Calculated properties

| Crystal | System | Method | Remark | Ge 3d5/2 binding energy (referenced to the vacuum level of the adsorbate-free surface, calibrated to one measured line) [eV] | Germanium 3d5/2 core-electron binding energy shift (ΔCEBE) from the same level in the substrate [eV] | Initial-state term of ΔEB(Ge 3d5/2) relative to the substrate line [eV] | Final-state contribution to the Ge 3d5/2 core-level shift relative to the substrate peak [eV] |
|---|---|---|---|---|---|---|---|
| bare Ge(100) in the p(2×2) buckled-dimer reconstruction | surface Ge atom (bonded to 3 Ge, and to C of the adsorbate; 0.5 Å below the adsorbate-free surface's top heavy atom) beside intact adsorbed acetone, adsorbate coverage of 0.78 per nm² | r²SCAN ΔSCF on r²SCAN+rVV10 geometries | a 3p hole stands in for the 3d one | 33.60 | -0.20 | -0.23 | 0.03 |